free-standing rutile (P42/mnm) TiO2(100) slab with 6 cation layers, ε∥ = -2% (biaxial), no surface passivation | HSE06 on r2SCAN+rVV10 geometries (remark: not checked against measurements; the k-mesh can miss a band edge) | bulk-referenced electron affinity (average of the two surfaces): 5.15 eV
gas-phase reaction HfCpCl3 + cyclo[OSiH2OSiH2OSiH2] → Hf(OSiH2OSiH2OSiH2Cl)CpCl2, second reactant: a molecular model of a siloxane ring of three Si; surface modeled: silica | ωB97M-V//ωB97X-D3(BJ) (remark: not checked against measurements) | ΔH‡(298 K) relative to separated reactants on the singlet surface: 47.5 kJ/mol